GeS3SeSn (C2/m, No. 12); LDA; energy of mixing from Sn2S3Se and Ge2S3Se in the R-3m structure: 11.19 meV/atom; Poisson's ratio (Hill average): 0.251; longitudinal speed of sound in a polycrystal: 4.286 km/s; transverse speed of sound in a polycrystal: 2.473 km/s; elastic Debye temperature: 294.7 K